ordered Sn0.375Si0.625 [R3m, no. 160]; BLYP; energy of formation 0.19 eV per atom
CuAgGa4As2S4 [C222, no. 21]; LDA; energy of formation -0.49 eV per atom
BaSrCa2O2S2 [P3m1], on the lattice of BaSrCd2O2S2; r2SCAN; lowest optical phonon at the zone centre (negative if imaginary) 55.06 cm⁻¹; mean electronic relative permittivity 3.775; long-wavelength refractive index (mean over directions) 1.943; birefringence (extraordinary less ordinary index) -0.006
Sn2Zn2S2TeSe [Pm, no. 6]; rVV10; volume 27.0 Å³ per atom